Computed values

Compound	Symmetry	Functional	Remark	Formation enthalpy [eV per atom]
ordered LiTa0.5Nb0.5S3	R-3, no. 148	PBE	doubtful: it includes the strain energy of another functional's geometry	-0.97
RhNiCu	I4mm	SevenNet-0 (machine-learned potential)	-	0.05